{"compound": "YHSe", "space_group": "P6̄m2", "method": "r2SCAN", "slope of Eg versus pressure [meV/GPa]": 0.5, "calculated V(dE_g/dV) [eV]": -0.05, "calculated volume deformation potential of the minimum direct band gap [eV]": 0.11, "bulk modulus [GPa]": 87.3}
{"compound": "C₁₀H₁₄N₂O₂S", "space_group": "P1̄", "method": "r²SCAN+rVV10", "slope of Eg versus pressure [meV/GPa]": -191, "calculated V(dE_g/dV) [eV]": 2.09, "calculated volume deformation potential of the minimum direct band gap [eV]": 2.09, "bulk modulus [GPa]": 10.9}
{"compound": "Zn₂P₂Se₆", "space_group": "R3̄", "method": "r²SCAN+rVV10", "slope of Eg versus pressure [meV/GPa]": 53.5, "calculated V(dE_g/dV) [eV]": -1.37, "calculated volume deformation potential of the minimum direct band gap [eV]": -1.13, "bulk modulus [GPa]": 25.6}
{"compound": "Cu3NbTe2S2", "space_group": "Cmm2", "method": "r2SCAN", "slope of Eg versus pressure [meV/GPa]": -26.9, "calculated V(dE_g/dV) [eV]": 1.05, "calculated volume deformation potential of the minimum direct band gap [eV]": 1.63, "bulk modulus [GPa]": 39.1}
{"compound": "Au₂Ba₅O₈", "space_group": "I4/mmm", "method": "r2SCAN", "slope of Eg versus pressure [meV/GPa]": -5.0, "calculated V(dE_g/dV) [eV]": 0.44, "calculated volume deformation potential of the minimum direct band gap [eV]": 0.44, "bulk modulus [GPa]": 89.0}
{"compound": "BiBa₄AsO", "space_group": "Cmcm", "method": "r²SCAN+rVV10", "slope of Eg versus pressure [meV/GPa]": -39.8, "calculated V(dE_g/dV) [eV]": 1.54, "calculated volume deformation potential of the minimum direct band gap [eV]": 1.67, "bulk modulus [GPa]": 38.7}
{"compound": "HfSnO4", "space_group": "I-4m2", "method": "r2SCAN", "slope of Eg versus pressure [meV/GPa]": 42.5, "calculated V(dE_g/dV) [eV]": -7.75, "calculated volume deformation potential of the minimum direct band gap [eV]": -9.75, "bulk modulus [GPa]": 182}
{"compound": "CsCoCl₃·2H₂O", "space_group": "Pcca", "method": "r²SCAN+U", "slope of Eg versus pressure [meV/GPa]": -26.5, "calculated V(dE_g/dV) [eV]": 0.52, "calculated volume deformation potential of the minimum direct band gap [eV]": 0.45, "volume scaling exponent of the magnetic moment": 0.00, "bulk modulus [GPa]": 19.6}
{"compound": "TaMnFeGe", "space_group": "F-43m", "method": "r2SCAN", "slope of Eg versus pressure [meV/GPa]": -4.1, "calculated V(dE_g/dV) [eV]": 1.04, "calculated volume deformation potential of the minimum direct band gap [eV]": -0.73, "bulk modulus [GPa]": 252}
{"compound": "BaBF₅", "space_group": "Pmn2₁", "method": "r2SCAN", "slope of Eg versus pressure [meV/GPa]": 144, "calculated V(dE_g/dV) [eV]": -6.92, "calculated volume deformation potential of the minimum direct band gap [eV]": -7.32, "bulk modulus [GPa]": 48.2}
{"compound": "Mn₃Ca₃N₅", "space_group": "P1̄", "method": "r2SCAN", "slope of Eg versus pressure [meV/GPa]": -19.3, "calculated V(dE_g/dV) [eV]": 1.98, "calculated volume deformation potential of the minimum direct band gap [eV]": 1.18, "volume scaling exponent of the magnetic moment": 0.81, "bulk modulus [GPa]": 102}
{"compound": "V₂TiO₇", "space_group": "Pa3̄", "method": "r2SCAN", "slope of Eg versus pressure [meV/GPa]": 24.8, "calculated V(dE_g/dV) [eV]": -1.68, "calculated volume deformation potential of the minimum direct band gap [eV]": -1.34, "bulk modulus [GPa]": 67.9}